Formula, Space group, Method, Remark, Result
monoclinic calcium pyroniobate, -, r2SCANh, without LO-TO splitting, highest zone-center phonon 891 cm-1
ZnCa3Te4, "P-43m, cubic", r2SCAN+rVV10, -, bulk modulus 32 GPa